DFT results

| formula | system | method | remark | result |
|---|---|---|---|---|
| O-site Cl in amorphous Ga-Zn mixed oxide ([Ga]:[Zn] = 1:2) | mean over sites | HSE06 (relaxed in HSE06) | a learned potential made the glass; not checked against measurements; some of its traps are shallow in r2SCAN, and may ionise in a larger cell | (−1/+1) transition level below the conduction band -0.35 eV |
| amorphous indium titanium oxide (In:Ti = 5:1 in atomic ratio) with interstitial hydrogen | mean over samples | HISS | a learned potential made the glass; not checked against measurements; single trapped electrons weren't searched, and may be lower in hybrids | (+1/-1) transition level below the conduction band minimum (most stable site for each charge state, hydride only for charge -1) -0.56 eV; defect level +1/-1 below EC (positive = below the CBM), with each charge state at its minimum-energy site -0.24 eV |